amorphous La2Si2O7 network, one N2 molecule | PBE0-D3(BJ) on r2SCAN+rVV10 geometries (remark: not checked against measurements; a learned potential made the glass; in some cells a lower path may be missing, or what the saddle joins is unconfirmed, or the top is approximate, as no saddle converged, or the barrier is only a lower bound for its path, or one of the path's saddles is unconfirmed, so the barrier may be too low) | median permeation barrier over 5 cells (highest point on the lowest-barrier path through the glass, relative to the free gas) 2.43 eV
a-SiCN:H (21 at.% H, Si46N32C26H28), one H2O molecule, at one cell's bottleneck, in a ring of 8 Si, 4 C and 4 N atoms, centred 1.68 Å from the nearest atom of the undisturbed glass, closest contact H to N 1.52 Å | r2SCAN on r2SCAN+rVV10 geometries (remark: not checked against measurements; the glass is a bond-switching model; for the intact gas, which may also react with the glass) | overall permeation barrier along the optimal minimum-energy path (MEP) through the glass, referenced to the isolated gas species 0.83 eV | activation energy for diffusion, from the most stable site to the top of the easiest path through the glass 1.37 eV
amorphous SiO2 network, one HF molecule, at one cell's bottleneck, in a ring of 9 Si and 9 O atoms, centred 2.34 Å from the nearest atom of the undisturbed glass, closest contact H to O 1.68 Å | rev-vdW-DF2 on r2SCAN+rVV10 geometries (remark: not checked against measurements; a learned potential made the glass) | overall permeation barrier along the optimal minimum-energy path (MEP) through the glass, referenced to the isolated gas species 0.11 eV | activation energy for diffusion, from the most stable site to the top of the easiest path through the glass 0.50 eV
amorphous Zr2Al2O7, one triplet O2 molecule, at one cell's bottleneck, in a ring of 3 Al, 3 Zr and 6 O atoms, centred 0.66 Å from the nearest atom of the undisturbed glass, closest contact O to Zr 2.18 Å | r2SCAN on r2SCAN+rVV10 geometries (remark: not checked against measurements; a learned potential made the glass; bonds of the glass change; the search can miss sites where the gas takes an electron or reacts; for the intact gas, which may also react with the glass) | overall permeation barrier along the optimal minimum-energy path (MEP) through the glass, referenced to the isolated gas species 3.39 eV | activation energy for diffusion, from the most stable site to the top of the easiest path through the glass 2.29 eV
amorphous TiSi2O6 network, one triplet O2 molecule, at one cell's bottleneck, in a ring of 1 Ti, 7 Si and 8 O atoms, centred 1.69 Å from the nearest atom of the undisturbed glass, closest contact O to O 2.51 Å | r2SCAN on r2SCAN+rVV10 geometries (remark: not checked against measurements; a learned potential made the glass; the search can miss sites where the gas takes an electron or reacts) | overall permeation barrier along the optimal minimum-energy path (MEP) through the glass, referenced to the isolated gas species 0.85 eV | activation energy for diffusion, from the most stable site to the top of the easiest path through the glass 0.96 eV
amorphous GeSe2 network, one N2 molecule, diffusion bottleneck in a single cell, its center 2.51 Å from the closest atom of the guest-free glass, closest contact d(N–Se) = 2.97 Å | r2SCAN on r2SCAN+rVV10 geometries (remark: not checked against measurements; a learned potential made the glass) | overall permeation barrier along the optimal minimum-energy path (MEP) through the glass, referenced to the isolated gas species 0.86 eV | activation energy for diffusion, from the most stable site to the top of the easiest path through the glass 0.88 eV
amorphous Sc2O3 network, one N2 molecule, at one cell's bottleneck, in a ring of 4 Sc and 4 O atoms, centred 0.56 Å from the nearest atom of the undisturbed glass, closest contact N to Sc 2.19 Å | r2SCAN on r2SCAN+rVV10 geometries (remark: not checked against measurements; a learned potential made the glass; bonds of the glass change; for the intact gas, which may also react with the glass; a lower path may be missing) | overall permeation barrier along the optimal minimum-energy path (MEP) through the glass, referenced to the isolated gas species 4.49 eV | activation energy for diffusion, from the most stable site to the top of the easiest path through the glass 2.27 eV
amorphous GeS2 network, one Kr atom, diffusion bottleneck in a single cell, its center 1.94 Å from the closest atom of the guest-free glass, closest contact d(Kr–S) = 3.22 Å | r2SCAN+rVV10 (remark: not checked against measurements; a learned potential made the glass) | overall permeation barrier along the optimal minimum-energy path (MEP) through the glass, referenced to the isolated gas species 1.01 eV | activation energy for diffusion, from the most stable site to the top of the easiest path through the glass 1.18 eV | zero-point energy correction to the permeation barrier 0.01 eV
amorphous Hf2Si2O5N2 network, one He atom, at one cell's bottleneck, in a ring of 2 Hf, 2 Si, 1 N and 3 O atoms, centred 1.87 Å from the nearest atom of the undisturbed glass, closest contact He to O 2.06 Å | r2SCAN+rVV10 (remark: not checked against measurements; a learned potential made the glass) | overall permeation barrier along the optimal minimum-energy path (MEP) through the glass, referenced to the isolated gas species 1.36 eV | activation energy for diffusion, from the most stable site to the top of the easiest path through the glass 1.41 eV | zero-point energy correction to the permeation barrier 0.08 eV
amorphous As2Se3 network, one triplet O2 molecule, diffusion bottleneck in a single cell, its center 2.22 Å from the closest atom of the guest-free glass, closest contact d(O–As) = 2.83 Å | r2SCAN on r2SCAN+rVV10 geometries (remark: not checked against measurements; a learned potential made the glass; the search can miss sites where the gas takes an electron or reacts; what the saddle joins is unconfirmed; one of the path's saddles is unconfirmed, so the barrier may be too low; the top is approximate, as no saddle converged) | overall permeation barrier along the optimal minimum-energy path (MEP) through the glass, referenced to the isolated gas species 0.81 eV | activation energy for diffusion, from the most stable site to the top of the easiest path through the glass 0.80 eV
amorphous Al3O3N network, one Kr atom | r2SCAN on r2SCAN+rVV10 geometries (remark: not checked against measurements; a learned potential made the glass; in some cells a lower path may be missing, or what the saddle joins is unconfirmed, or the top is approximate, as no saddle converged, or the gas only turns or shifts at the saddle, or one of the path's saddles is unconfirmed, so the barrier may be too low) | median permeation barrier over 5 cells (highest point on the lowest-barrier path through the glass, relative to the free gas) 7.03 eV | median diffusion activation energy ED (5 cells, maximum along the most favourable pathway through the glass, measured from the most stable site) 4.48 eV
SiOCN (amorphous, 11 at% H, model formula Si40O40N18C10H14), one CO molecule, at one cell's bottleneck, in a ring of 8 Si, 2 C, 1 N and 5 O atoms, centred 1.94 Å from the nearest atom of the undisturbed glass, closest contact C to H 2.32 Å | r2SCAN on r2SCAN+rVV10 geometries (remark: not checked against measurements; the glass is a bond-switching model; for the intact gas, which may also react with the glass) | overall permeation barrier along the optimal minimum-energy path (MEP) through the glass, referenced to the isolated gas species 1.26 eV | activation energy for diffusion, from the most stable site to the top of the easiest path through the glass 1.41 eV
amorphous TiO2 network, one N2 molecule | r2SCAN on r2SCAN+rVV10 geometries (remark: not checked against measurements; a learned potential made the glass; in some cells the gas only turns or shifts at the saddle, or the barrier is only a lower bound for its path, or a lower path may be missing, or one of the path's saddles is unconfirmed, so the barrier may be too low) | median permeation barrier over 5 cells (highest point on the lowest-barrier path through the glass, relative to the free gas) 4.34 eV | median diffusion activation energy ED (5 cells, maximum along the most favourable pathway through the glass, measured from the most stable site) 2.82 eV
amorphous GeO2, one triplet O2 molecule, at one cell's bottleneck, in a ring of 7 Ge and 7 O atoms, centred 2.24 Å from the nearest atom of the undisturbed glass, closest contact O to O 2.53 Å | PBE0-D3(BJ) on r2SCAN+rVV10 geometries (remark: not checked against measurements; a learned potential made the glass; the search can miss sites where the gas takes an electron or reacts) | overall permeation barrier along the optimal minimum-energy path (MEP) through the glass, referenced to the isolated gas species 0.62 eV | activation energy for diffusion, from the most stable site to the top of the easiest path through the glass 0.80 eV
amorphous Y2Si2O7 network, one Ar atom, at one cell's bottleneck, in a ring of 3 Y, 2 Si and 5 O atoms, centred 1.37 Å from the nearest atom of the undisturbed glass, closest contact Ar to O 2.49 Å | r2SCAN on r2SCAN+rVV10 geometries (remark: not checked against measurements; a learned potential made the glass; bonds of the glass change) | overall permeation barrier along the optimal minimum-energy path (MEP) through the glass, referenced to the isolated gas species 4.16 eV | activation energy for diffusion, from the most stable site to the top of the easiest path through the glass 3.15 eV
amorphous GeSe network, one He atom, at one cell's bottleneck, in a ring of 11 Ge and 5 Se atoms, centred 2.15 Å from the nearest atom of the undisturbed glass, closest contact He to Se 2.54 Å | r2SCAN+rVV10 (remark: not checked against measurements; a learned potential made the glass) | overall permeation barrier along the optimal minimum-energy path (MEP) through the glass, referenced to the isolated gas species 0.64 eV | activation energy for diffusion, from the most stable site to the top of the easiest path through the glass 0.58 eV | zero-point energy correction to the permeation barrier 0.05 eV
amorphous Ta3N5 network, one Ar atom, at one cell's bottleneck, in a ring of 5 Ta and 5 N atoms, centred 0.77 Å from the nearest atom of the undisturbed glass, closest contact Ar to N 2.65 Å | rev-vdW-DF2 on r2SCAN+rVV10 geometries (remark: not checked against measurements; a learned potential made the glass; bonds of the glass change; a lower path may be missing) | overall permeation barrier along the optimal minimum-energy path (MEP) through the glass, referenced to the isolated gas species 6.08 eV | activation energy for diffusion, from the most stable site to the top of the easiest path through the glass 4.60 eV
amorphous ZnSnO3 network, one Ne atom | r2SCAN on r2SCAN+rVV10 geometries (remark: not checked against measurements; a learned potential made the glass; in some cells the energy may include a settling of the glass, or the gas only turns or shifts at the saddle) | median permeation barrier over 3 cells (highest point on the lowest-barrier path through the glass, relative to the free gas) 2.28 eV
amorphous LaAlO3 network, one N2 molecule | rev-vdW-DF2 on r2SCAN+rVV10 geometries (remark: not checked against measurements; a learned potential made the glass; in some cells a lower path may be missing, or the gas only turns or shifts at the saddle, or one of the path's saddles is unconfirmed, so the barrier may be too low, or what the saddle joins is unconfirmed, or the barrier is only a lower bound for its path, or the top is approximate, as no saddle converged) | median permeation barrier over 5 cells (highest point on the lowest-barrier path through the glass, relative to the free gas) 2.81 eV